We ran DFT-r2SCAN on orthorhombic Co1 In1 Sc4 in #71 and found that its magnetic moment is 0.00 μB per atom.
When orthorhombic Ac1 Bi1 O8 Pa2 in #47 is calculated with DFT-r2SCAN, the electrons per atom (filled shells, Ac 5f) is 0.5, the band centre from the valence band top (filled shells, Ac 5f) is -2.40 eV, the electrons per atom (filled shells, Pa 6d) is 1.5, the band centre from the valence band top (filled shells, Pa 6d) is -3.75 eV, the electrons per atom (filled shells, Pa 5f) is 1.4 and the band centre from the valence band top (filled shells, Pa 5f) is -2.19 eV.